Calculated properties

Within DFT-r2SCAN, SiC [F-43m] (tensile axis [100], superimposed isotropic tension held at 2 GPa, remaining stresses relaxed, with the hydrostatically expanded crystal as the stress and strain reference) is found to have a length of the most stretched Si–C bond at 12.5% tensile strain of 1.951 angstrom, a length of the most stretched Si–C bond at 15% tensile strain of 1.967 angstrom, a length of the most stretched Si–C bond at 17.5% tensile strain of 1.983 angstrom, a length of the most stretched Si–C bond at 20% tensile strain of 2.001 angstrom, a length of the most stretched Si–C bond at 22.5% tensile strain of 2.020 angstrom and a length of the most stretched Si–C bond at 25% tensile strain of 2.040 angstrom.